Simulation summary

ωB97M-V//ωB97X-D3(BJ) predicts that gaseous BiF5 (name: bismuth pentafluoride) has a F 2p character of the excess-electron orbital in the relaxed anion of 60 %, a Bi 6s character of the excess-electron orbital in the relaxed anion of 37 % and a r.m.s. radius of the attached electron's orbital in the geometry-optimised anion of 2.0 Å.

ωB97M-V//ωB97X-D3(BJ) predicts that gaseous IF6 (name: iodine hexafluoride) has a F 2p character of the excess-electron orbital in the relaxed anion of 74 %, an I 5s character of the excess-electron orbital in the relaxed anion of 19 %, an I 5p character of the excess-electron orbital in the relaxed anion of 5 % and a r.m.s. radius of the attached electron's orbital in the geometry-optimised anion of 2.0 Å.

ωB97M-V//ωB97X-D3(BJ) gives gaseous F3NO (name: trifluoramine oxide) a F 2p character of the excess-electron orbital in the relaxed anion of 74 %, a N 2s character of the excess-electron orbital in the relaxed anion of 15 %, a N 2p character of the excess-electron orbital in the relaxed anion of 8 % and a r.m.s. radius of the attached electron's orbital in the geometry-optimised anion of 1.6 Å.

ωB97M-V//ωB97X-D3(BJ) gives gaseous SbF5 (name: antimony pentafluoride) a F 2p character of the excess-electron orbital in the relaxed anion of 42 %, a Sb 5s character of the excess-electron orbital in the relaxed anion of 34 %, a Sb 5p character of the excess-electron orbital in the relaxed anion of 18 %, a portion of the geometry-optimised anion's extra-electron orbital falling outside the shells occupied in the free atoms of 4 % and a r.m.s. radius of the attached electron's orbital in the geometry-optimised anion of 1.8 Å.

ωB97M-V//ωB97X-D3(BJ) gives gaseous CF3SF5 (name: trifluoromethylsulfur pentafluoride) a F 2p character of the excess-electron orbital in the relaxed anion of 58 %, a S 3s character of the excess-electron orbital in the relaxed anion of 27 %, a S 3p character of the excess-electron orbital in the relaxed anion of 11 % and a r.m.s. radius of the attached electron's orbital in the geometry-optimised anion of 1.7 Å.

ωB97M-V//ωB97X-D3(BJ) gives gaseous ClF4 (name: chlorine tetrafluoride) a F 2p character of the excess-electron orbital in the relaxed anion of 81 %, a Cl 3s character of the excess-electron orbital in the relaxed anion of 16 % and a r.m.s. radius of the attached electron's orbital in the geometry-optimised anion of 1.9 Å.

ωB97M-V//ωB97X-D3(BJ) predicts that gaseous TeF5 (name: tellurium pentafluoride) has a F 2p character of the excess-electron orbital in the relaxed anion of 57 %, a Te 5s character of the excess-electron orbital in the relaxed anion of 23 %, a Te 5p character of the excess-electron orbital in the relaxed anion of 17 % and a r.m.s. radius of the attached electron's orbital in the geometry-optimised anion of 1.9 Å.

ωB97M-V//ωB97X-D3(BJ) gives gaseous SF5 (name: sulfur pentafluoride) a F 2p character of the excess-electron orbital in the relaxed anion of 57 %, a S 3s character of the excess-electron orbital in the relaxed anion of 21 %, a S 3p character of the excess-electron orbital in the relaxed anion of 18 % and a r.m.s. radius of the attached electron's orbital in the geometry-optimised anion of 1.6 Å.